{"compound": "Cu2CdGeTeS3", "space_group": "Cm", "method": "r²SCAN", "lattice thermal conductivity along a at 300 K by the Boltzmann equation in r2SCAN [W/(m K)]": 3.94, "lattice thermal conductivity along b at 300 K by the Boltzmann equation in r2SCAN [W/(m K)]": 3.63, "lattice thermal conductivity along c at 300 K by the Boltzmann equation in r2SCAN [W/(m K)]": 3.46, "free path beyond which half of the heat is carried at 300 K by the Boltzmann equation in r2SCAN [nm]": 129.8, "mean lattice thermal conductivity with one isotope of each element at 300 K by the Boltzmann equation in r2SCAN [W/(m K)]": 3.63, "share of the heat-carrying phonons' scattering that is by four-phonon collisions at 300 K by the Boltzmann equation in r2SCAN [%]": 15.3}
{"compound": "V2Ir2Ge9", "space_group": "#44", "method": "HSE", "computed least direct gap [eV]": 0.93, "density [g/cm³]": 7.30, "energy above competing phases [meV/atom]": 103}
{"compound": "MnPd6Tl", "space_group": "#107", "method": "phonons alone in PBEsol, with the spins held in order, at 300 K", "phonon-limited mean free path of electrons at 300 K [nm]": 15.7, "phonon-limited resistivity at 300 K [μΩ cm]": 17.96}
{"compound": "Sr2ZrO4", "space_group": "#61", "method": "r²SCAN", "density [g/cm³]": 5.08, "energy above competing phases [meV/atom]": 15, "cohesive energy [eV/atom]": 6.35}
{"compound": "SnTa4O11", "space_group": "#13", "system": "temperature: 300", "method": "HSE", "lattice thermal conductivity in its best direction at 300 K by the Boltzmann equation in HSE06 [W/(m K)]": 5.11, "mean lattice thermal conductivity with one isotope of each element at 300 K by the Boltzmann equation in HSE06 [W/(m K)]": 3.72, "share of the heat-carrying phonons' scattering that is by four-phonon collisions at 300 K by the Boltzmann equation in HSE06 [%]": 12.5, "free path beyond which half of the heat is carried at 300 K by the Boltzmann equation in HSE06 [nm]": 18.7, "lattice thermal conductivity along a at 300 K by the Boltzmann equation in HSE06 [W/(m K)]": 2.97, "lattice thermal conductivity along b at 300 K by the Boltzmann equation in HSE06 [W/(m K)]": 3.19}
{"compound": "NpWO6", "space_group": "I4/m", "method": "r²SCAN+U", "computed least direct gap [eV]": 1.64}
{"compound": "half-Heusler MnPtSn", "space_group": "#216", "method": "r²SCAN", "size of the spin polarisation at Fermi level [%]": 26}
{"compound": "NaCdSb", "space_group": "#186", "system": "temperature: 300", "method": "Boltzmann equation in PET-MAD, on a structure that the potential relaxed and DFT didn't", "share of the lattice thermal conductivity that is tunnelling between modes at 300 K by the Boltzmann equation in a learned potential [%]": 7.10, "share of the heat-carrying phonons' scattering that is by four-phonon collisions at 300 K by the Boltzmann equation in a learned potential [%]": 8.4, "free path beyond which half of the heat is carried at 300 K by the Boltzmann equation in a learned potential [nm]": 16.5, "lattice thermal conductivity along a at 300 K by the Boltzmann equation in a learned potential [W/(m K)]": 1.61, "lattice thermal conductivity along b at 300 K by the Boltzmann equation in a learned potential [W/(m K)]": 1.61, "lattice thermal conductivity along c at 300 K by the Boltzmann equation in a learned potential [W/(m K)]": 1.78}
{"compound": "ZrTc2", "space_group": "#194", "method": "r²SCAN", "net moment [μB/atom]": 0.00}
{"compound": "AcGaN2", "space_group": "#152", "method": "G0W0 from r²SCAN, before the exciton", "computed band gap by G0W0, before the exciton [eV]": 3.07}
{"compound": "Tl3AsS3", "space_group": "#198", "method": "r²SCAN+rVV10", "bulk modulus [GPa]": 27}
{"compound": "ScZrPd6", "space_group": "#225", "method": "r²SCAN", "density [g/cm³]": 10.17, "energy above competing phases [meV/atom]": -6, "cohesive energy [eV/atom]": 5.17, "states at Fermi level [per eV per atom]": 0.17}
{"compound": "VFe2Al3", "space_group": "#164", "method": "r²SCAN", "energy of formation [eV/atom]": -0.20}
{"compound": "Na4MgHgF8", "space_group": "#216", "method": "r²SCAN", "volume [Å³/atom]": 13.9}
{"compound": "Ge4O3F9", "space_group": "#146", "method": "r²SCAN+rVV10", "volume [Å³/atom]": 12.8}
{"compound": "CaAg2Si2", "space_group": "#51", "system": "(111) slab", "method": "r²SCAN", "surface energy [J/m2]": 0.90}